- ScSbSeTe2, 2D sheet, bilayer, one layer rotated by 180°, Te directly above Se: PBE+D3(BJ) (remark: doubtful) electron affinity 5.6 eV
- MoSSe, sheet, two layers, parallel, S over Se: r2SCAN calculated smallest direct gap 1.084 eV
- AuSb4 (gold antimonide) in Ccce: PBE calculated band gap 0.0 eV
- PdPtSiGe in Pmc2_1, 1:1 superlattice: PET-OMAD-S (machine-learned potential) shear modulus (Hill average) 52.90 GPa, Young's modulus (Hill average) 142.7 GPa, highest zone-centre vibration of the computed cell 353.6 cm⁻¹
- Bi2AlRuO6 (bismuth aluminum ruthenium oxide) in R3, 1:1 superlattice: MACE-MPA-0 (machine-learned potential) volume 12 Å³ per atom
- ordered AlSe0.5S0.5, 2D sheet, bilayer, 0° twist, Se atop S: HSE06 (remark: doubtful) ionization energy 6.5 eV
- ordered K0.5Na0.5Au in P4/mmm: PBE density 7.043 g/cm³, mean distance to the nearest neighbour 3.156 Å, lattice constant a 3.776 Å, lattice constant c 7.540 Å, mean distance from K to its 14 nearest neighbours 3.615 Å
- ordered Rb0.5K0.5NbO3 in P4mm, 1:1 superlattice: MACE-MPA-0 (machine-learned potential) elastic constant C44 27.68 GPa
- Ag-In-Sn compound Ag2InSn in P2/c, 4:4 superlattice: PBEsol density of states within about 0.4 eV of the Fermi level 0.338 states/eV per atom
- ordered Hf0.25Zr0.25Ti0.5N in P2/m, 2:2 superlattice: r2SCAN mean distance from Hf to its 6 nearest neighbours 2.212 Å, mean distance from Zr to its 6 nearest neighbours 2.234 Å
- TaSTe, 2D sheet, 2L, θ = 180°, S atop S: LDA density of states within about 0.2 eV of the Fermi level 0.681 states/eV per atom
- GeBrI, 2D sheet, 2L, θ = 180°, I atop I: HSE06 calculated smallest direct gap 2.970 eV
- PbHgTe2 (lead mercury telluride), 2D sheet, 2L, θ = 180°, Te atop Te: r²SCAN+D3(BJ) (remark: doubtful) ionization energy 5.3 eV
- Ba2F2BrCl in P2_1/m, 2:2 superlattice: PBEsol elastic Debye temperature 230.6 K
- ordered ScGa0.5Al0.5O3 in R3: WC volume 10 Å³ per atom
- Ti4Al2BiSb (titanium aluminum bismuth antimonide) in Pmmm, 1:1 superlattice: PBEsol density of states within about 0.4 eV of the Fermi level 0.853 states/eV per atom
- BiSbSTe2, sheet, two layers, turned 180°, Te over Te: HSE06@PBE calculated band gap 1.0 eV
- ordered In0.5Ga0.5Sb in P3m1: PET-OMat-S (machine-learned potential) formation energy -0.1 eV per atom
- ordered Al0.5Ga0.5P in P-4m2, 2:2 superlattice: GLLB-SC hole mass (harmonic mean over directions) 0.312 m_e
- ordered Hf0.5Zr0.5N in C2/m: r²SCAN+rVV10 calculated band gap 0.0 eV
- NbS2, sheet, two layers, turned 180°, S over S: r2SCAN work function 6.2 eV
- Ta2NbC3 (tantalum niobium carbide) in P-62m: PBEsol density of states within about 0.4 eV of the Fermi level 0.740 states/eV per atom
- GaAlNP in Pm, 1:1 superlattice: MACE-MPA-0 (machine-learned potential) bulk modulus 99 GPa
- Mn2Ni2SeSTe2 in P3m1, 2 + 2 superlattice: PBE (remark: doubtful) magnetic moment 0.8 μB per atom
- TaCrP2 (tantalum chromium phosphide) in Imm2: PBE (remark: doubtful) largest spin moment on one atom 0.216 μB
- CsLuS2 (cesium lutetium sulfide) in R-3m: PBEsol hole mass (harmonic mean over directions) 0.485 m_e
- CaAlIn in Imma, 1 + 1 superlattice: r2SCAN formation energy -0.4 eV per atom
- HfWC (hafnium tungsten carbide) in P3m1: PBEsol density of states within about 0.4 eV of the Fermi level 0.445 states/eV per atom
- InGaSSe, sheet, two layers, parallel, Se over S: r²SCAN+D3(BJ) binding energy of the two layers 0.158 J/m²
- Sb4S2TeSeI4 in Pm, 1:1 superlattice: PBE+D3(BJ) (remark: doubtful) hole mass (harmonic mean over directions) 0.855 m_e
- HfTiN (hafnium titanium nitride) in P-42_1m, 2:2 superlattice: PBEsol density of states within about 0.4 eV of the Fermi level 0.488 states/eV per atom
- ordered ZrSi0.5Ge0.5O4 in I-4: SevenNet-l3i5 (machine-learned potential) volume 10 Å³ per atom